Computed values

- CoAl5 [P4/mmm]: DFT-LDA V/N 14.3 Å^3/atom
- cubic BaAu intermetallic [Pm-3m]: WC computed band gap Eg 0.00 eV
- tetragonal FeAu9Cu2 intermetallic [P4/mmm]: EAM (force field) G_VRH 40.51 GPa, aggregate Young's modulus Y (VRH) 112.3 GPa, single-crystal elastic constant C11 196.4 GPa, single-crystal elastic constant C12 150.0 GPa, single-crystal elastic constant C13 149.0 GPa, single-crystal elastic constant C33 195.0 GPa
- orthorhombic MnFe4Pt3Ni4 intermetallic [Pmmm]: PBEsol+DMFT computed band gap Eg 0.00 eV
- Ti3Nb2C4 [C2/m], -2.4% biaxial strain in the (010) plane: GGA-PBEsol V/N 11.0 Å^3/atom
- tetragonal NiPt6In intermetallic [P4/mmm], +2% biaxial strain in the (100) plane: r2SCAN meta-GGA V/N 15.4 Å^3/atom
- cubic CrAu3 intermetallic [Pm-3m], -1% biaxial strain in the (001) plane: DFT-LDA total energy per atom referenced to zero strain 1.102 meV atom⁻¹, mean biaxial stress (tension positive) -1.052 GPa
- monoclinic Si4CSn3 [Cm], at 1 GPa: r2SCAN meta-GGA V/N 21.5 Å^3/atom